DFT results

| Compound | Symmetry | Case | Functional | Remark | Binding energy of the complex (positive if association is favoured) [eV] |
|---|---|---|---|---|---|
| Mo | Im-3m | O-P pair (interstitial O and P on Mo's site), 108-site supercell, 1.81 Å apart, sharing no host neighbours, O beside 5 Mo | PBEsol on rescaled r2SCAN geometries | not checked against measurements; the interaction reaches far, so further shells and periodic images may matter | 0.773 |